Formula; System; Theory; d_min(Cl_mol–Cl_surf) [Å]; net molecular charge in the adsorbed state (Bader partitioning) [e]
Cl- and NH-capped β-Si3N4(0001) (6.0 and 6.0 sites/nm², respectively); MoCl5 adsorbed, 1.50 nm² periodic slab model; r²SCAN+rVV10; 3.55; 0.00